DFT results

- Sr4As2ClBr (P-1), at 6 GPa: r2SCAN0 calculated lowest direct band-gap energy E$_{dir}$ 1.630 eV
- chalcopyrite AIS (I$\bar{4}$2d, tetragonal), +0.75% biaxial strain in the (001) plane: DFT-LDA calculated lowest direct band-gap energy E$_{dir}$ 0.214 eV; vs measured: unstrained AgInS2 (chalcopyrite, I-42d): band gap = 1.9 eV (298 K, low-temperature form)
- PuIn3 (Pm-3m): HSE06 hybrid DFT (remark: not the ground state) DOS within ~0.2 eV of E$_{F}$ 1.419 states/eV per atom, spin polarisation in the vicinity of the Fermi level 63.88 %, largest local spin magnetic moment μ$_{spin}$ 5.233 μB
- Co$_{2}$NiAg$_{3}$ (P3m1, trigonal): r2SCAN meta-GGA net magnetic moment μ 0.75 μB/atom
- GdSbO4 (I41/a): r2SCAN meta-GGA electron band mass 0.40 m_0
- ordered InAs$_{0.875}$Sb$_{0.125}$ (I$\bar{4}$2m, tetragonal): MACE-MPA-0 (machine-learned potential) (remark: without LO-TO splitting) highest optical phonon frequency at Γ 210 1/cm
- ordered Hf$_{0.75}$Ti$_{0.25}$P (P3m1, trigonal): PET-OMAD-S (machine-learned potential) atomic volume 16.9 Å³/atom
- Ni2Co5Cu (Cmmm): HSE06 hybrid DFT calculated energy band gap 0.00 eV